{"formula": "Ni(CH3)Cl on Ni(111)", "xc": "rev-vdW-DF2", "shortest bond from adsorbate Ni to surface Ni [Å]": 2.32, "shortest bond from adsorbate C to surface Ni [Å]": 2.07, "shortest bond from adsorbate Cl to surface Ni [Å]": 2.25, "Ni-C bond length within the adsorbate [Å]": 1.98, "Ni-H bond length within the adsorbate [Å]": 1.80, "longest C-H bond length within the adsorbate [Å]": 1.15}